Computed values

We ran HSE on the (0001) surface of CrRh2 (P63/mmc) (6.4 Å film) (remark: doubtful: it includes the strain energy of another functional's geometry) and found that its specific surface energy is 1.4 J/m^2.
We ran MACE-MPA-0 (machine-learned potential) on the (101) surface of Ga2Sn2Bi (I4/mmm) (7.5 Å film) and found that its specific surface energy is 0.3 J/m^2.
We ran PET-OMAD-S (machine-learned potential) on the (10-10) intermetallic V$_6$Au surface (No. 148) (12.9 Å film) and found that its specific surface energy is 2.3 J/m^2.
When the (110) Hg$_2$As$_3$Br surface (No. 15) (12.1 Å film) is calculated with LDA (remark: doubtful: it includes the strain energy of another functional's geometry), the specific surface energy is 0.4 J/m^2.
We ran r²SCAN on the (10-10) surface of CsSnBi (P63mc) (15.8 Å film) and found that its specific surface energy is 0.4 J/m^2.
When the (110) surface of MnCo2Ga8 (Cmmm) (19.2 Å film) is calculated with GGA-PBEsol, the specific surface energy is 1.4 J/m^2.
We ran LDA on the (110) intermetallic TiRuCoAl surface (No. 216) (10.4 Å film) (remark: doubtful: it includes the strain energy of another functional's geometry) and found that its specific surface energy is 2.8 J/m^2.
When the (001) facet of palladium selenide (Pd$_5$Se$_2$) (No. 15) (13.6 Å film) is calculated with MACE-MPA-0 (machine-learned potential), the specific surface energy is 0.6 J/m^2.
We ran HISS on the (110) filled Re3B-type V$_3$PN surface (11.7 Å film) (remark: doubtful: it includes the strain energy of another functional's geometry) and found that its specific surface energy is 2.3 J/m^2.
When the (010) Zr$_2$TiGeO$_8$ surface (No. 44) (9.9 Å film) is calculated with SevenNet-0 (machine-learned potential), the specific surface energy is 0.6 J/m^2.
When the (100) NaBaAgSnSe$_4$ surface (No. 82) (11.1 Å film) is calculated with PBEsol+D3(BJ)+SOC, the specific surface energy is 0.5 J/m^2.
We ran HSE on the (11-20) facet of lithium silver carbide (LiAgC$_2$) (No. 187) (5.6 Å film) and found that its specific surface energy is 0.2 J/m^2.